| crystal | space group | case | method | remark | result |
|---|---|---|---|---|---|
| Al-terminated Al₃Ti(110) slab carrying adsorbed Al(N(CH₃)₂)F₂ | - | - | rev-vdW-DF2 | - | change in zero-point energy upon adsorption 0.02 eV; q_Bader(ads) -1.06 e; adsorption-induced work function shift Δφ for a surface area of 1.4 nm² per adsorbate 0.00 eV; highest-frequency harmonic mode of the adsorbate 3000 cm⁻¹ |
| Ge(111):F (1 F per top Ge) | - | etch step (*Ge)2GeF2 + HF(g) → (*Ge)GeF3 + *GeH (HF breaking the Ge-Ge back bond; once the site has reacted with 1 F2), lateral cell size: 1.25 nm² | r2SCAN+rVV10 | an adsorbed atom starts beneath the surface; other bonds change too | Ge-F distance at the transition state (a bond that the reaction forms) 2.17 Å; Ge-H distance at the transition state (a bond that the reaction forms) 2.33 Å; scissile F–H bond length in the transition structure 0.95 Å; scissile Ge–Ge bond length in the transition-state geometry 4.07 Å |
| polycrystalline CsCl-type NiAl wire with 1 nm of insulating liner | - | trench twice as deep as wide, 295 K, diffuse walls, grain length three times the conductor's width | LAK + a Boltzmann-Landauer line model | not checked against measurements; some of the line model's inputs missed their lab checks; the grain boundaries' resistance may not be converged; the grain boundaries' resistance may depend on the cell | R_line per unit length at trench CD = 12 nm 635 Ω/μm |
| zinc substituting for tin in a free-standing black-phosphorus-like puckered SnSe monolayer | - | - | dielectric-dependent range-separated hybrid r2SCAN | the defect holds the carrier little better than the perfect sheet does; one charge is never the lowest in HSE06 (negative U); such values missed their lab check | E(0/-1) - E_VBM 1.90 eV; E_CBM - E(0/-1) 0.29 eV; Fermi-level position of the 0/-1 charge-state transition, with the vacuum level as zero -3.19 eV |
| amorphous HfO₂ with 6.7 OH per 100 Å² of surface | - | bis(cyclopentadienyl)dimethylhafnium adsorbed on a full inhibitor layer of aniline (bound by aniline + OH* → C6H6N* + H2O; 4.2 per nm²), 1.19 nm² periodic slab model | transition-state theory on optB88-vdW//r2SCAN+rVV10 | not checked against measurements; one patch of a glass that a learned potential made; with estimated vibrations | Arrhenius activation energy of molecular desorption at 250 °C 0.74 eV; 150 °C rate constant for desorption as the intact molecule, as log10(k/s⁻¹) 9.0; 250 °C rate constant for desorption as the intact molecule, as log10(k/s⁻¹) 10.7; 350 °C rate constant for desorption as the intact molecule, as log10(k/s⁻¹) 11.8 |
| ZnO | - | Mn-for-Zn substitution (Mn_Zn), charge +2, spin 3/2, about Cs symmetry, nucleus: Zn with 4 O at 1.93 to 2.13 Å, 3.32 Å from the atom with the most spin, mean of 2 alike | r2SCAN on HSE06 geometries | - | ⁶⁷Zn electric quadrupole coupling e²qQ/h 24.8 MHz; ∫(ρ↑ − ρ↓) dV over the atom's Voronoi cell 0.005 electrons |
| gaseous HfCp(OH)2 | - | name: (cyclopentadienyl)dihydroxohafnium | binary-encounter-Bethe (BEB) theory on Hartree-Fock orbitals with an ωB97M-V threshold | not checked against measurements; Hartree-Fock's electronic state may differ from DFT's | total electron impact ionisation cross-section at 50 eV 17.7 Å²; total electron impact ionisation cross-section at 70 eV 18.8 Å²; total electron impact ionisation cross-section at 100 eV 18.4 Å²; total electron impact ionisation cross-section at 200 eV 14.8 Å²; total electron impact ionisation cross-section at 500 eV 8.82 Å²; total electron impact ionisation cross-section at 1000 eV 5.38 Å² |
| Y on Al's site near the interface of amorphous Al2O3 on amorphous In3GaZn2O8 | - | 0.5 Å into the amorphous In3GaZn2O8 from interface 1, at a site bonded to 5 O | DFT-HSE06 | one site in one model; shallow levels aren't counted | stable charge state q for any EF in the a-In₃GaZn₂O₈ gap 0.00 e |
| Ru | P6₃/mmc | [12̄10] step (for a miscut toward (101̄0)) on the (101̄1) surface, vicinal surface: (202̄1), unreconstructed, step height: one layer, terrace width: 8.5 Å, terrace termination: short d12, edge termination: 2nd lowest PBEsol energy, min. CN: 6 (Ru) | LDA on rescaled PBEsol geometries | the same calculation in r2SCAN+rVV10 missed its lab check; depends on the convention for the terraces' area, here their perpendicular projection | step energy per repeat unit along the edge 863 meV; ledge energy per unit length 322.8 meV/Å |
| BN | F-43m | interstitial Ta, in the growth that favours it most, with chemical potentials relative to the elements of -0.92 eV for Ta | r2SCAN with HSE06 band edges | a lower state may be missing; not checked against measurements | formation energy at the VBM for charge state -2 32.70 eV |
| fcc Cu symmetric tilt Σ5 (210)/[001] GB with Mo solute | - | solute coverage of one atom per 0.86 nm² | DFT-r2SCAN | not checked against measurements | ΔE_seg,FS from substitutional bulk Cu, solute in as-cleaved position, negative if bound 0.39 eV |
| hydroxylated rutile SnO2(110), with 4.7 terminal OH and 4.7 bridging OH per nm² | - | surface O atom (bonded to H and Sn; accepting an H bond from O; level with the surface's top heavy atom; one of 6 alike) | HSE06 ΔSCF on r2SCAN+rVV10 geometries | its lab check passed, but had no case like this | O 1s binding energy (referenced to the vacuum level, calibrated to one measured line) 536.67 eV; O 1s relative binding energy (substrate line set to zero) 0.64 eV |